Fr2ZnF5 in P4/mmm by DFT (r2SCAN) → density of states N(E) averaged over approximately EF ± 0.4 eV 0.591 states/eV per atom
RuPdSi4 in R-3m, neutral N interstitial, periodic cell with 24 atoms by LAK → density of states N(E) averaged over approximately EF ± 0.4 eV 0.250 states/eV per atom
Ni5Ru3Si12 in C222 by mTASK → density of states N(E) averaged over approximately EF ± 0.4 eV 0.409 states/eV per atom
CuAl2O4 spinel, F substitutional on O, site fraction 1/16 by DFT (PBEsol) → density of states N(E) averaged over approximately EF ± 0.4 eV 0.449 states/eV per atom, near-EF spin polarization -70.38 %, net spin magnetic moment per cell 3 μ_B, largest local spin magnetic moment μ_spin 0.555 μ_B
Sc2ZrS3 in P6_3/mmc, neutral S vacancy (next to 6 Sc), periodic cell with 36 atoms by r2SCAN+SOC → density of states N(E) averaged over approximately EF ± 0.4 eV 0.452 states/eV per atom
Ba2AuZn3 in Fmmm by r2SCAN+SOC → density of states N(E) averaged over approximately EF ± 0.4 eV 0.660 states/eV per atom
ScTa5Nb10C8 in Cm, widely separated impurity pair by DFT (PBEsol) → density of states N(E) averaged over approximately EF ± 0.4 eV 0.527 states/eV per atom
In7Sn2 in P-31m, neutral In self-interstitial, periodic cell with 27 atoms by DFT (r2SCAN) → density of states N(E) averaged over approximately EF ± 0.4 eV 0.454 states/eV per atom
La3GeN in C2/m, neutral La vacancy (13-fold site), periodic cell with 30 atoms by DFT (PBEsol) → density of states N(E) averaged over approximately EF ± 0.4 eV 0.622 states/eV per atom
Fe11Si5 in Pm-3m, Mn substitutional on Si (site 1 of 3), site fraction 1/10 by DFT (PBEsol) → density of states N(E) averaged over approximately EF ± 0.4 eV 0.834 states/eV per atom, near-EF spin polarization 41.33 %, net spin magnetic moment per cell 27.51 μ_B, largest local spin magnetic moment μ_spin 2.533 μ_B
RuRh2Ga3 in P-3m1, neutral Ga vacancy (next to 7 Rh and 1 Ru), periodic cell with 36 atoms by DFT (PBEsol) (remark: doubtful) → density of states N(E) averaged over approximately EF ± 0.4 eV 0.358 states/eV per atom
Hf4Co7Ge6 in Im-3m, In substituting for Hf, 1 in 8 by optB88-vdW → density of states N(E) averaged over approximately EF ± 0.4 eV 0.518 states/eV per atom
La2ZrTiSi2 in P-4m2 by HSEsol → density of states N(E) averaged over approximately EF ± 0.4 eV 0.810 states/eV per atom
MnNi2Zn in Fm-3m, Au substitutional on Ni, site fraction 1/16 by DFT (r2SCAN) → density of states N(E) averaged over approximately EF ± 0.4 eV 0.399 states/eV per atom, near-EF spin polarization -23.03 %, net spin magnetic moment per cell 40.23 μ_B, largest local spin magnetic moment μ_spin 3.775 μ_B
TlFeBr3 in Pnma by DFT (PBEsol) → density of states N(E) averaged over approximately EF ± 0.4 eV 0.637 states/eV per atom, near-EF spin polarization -99.72 %, largest local spin magnetic moment μ_spin 3.471 μ_B
Y2Rh3Au in R-3m by DFT (PBEsol) → density of states N(E) averaged over approximately EF ± 0.4 eV 0.784 states/eV per atom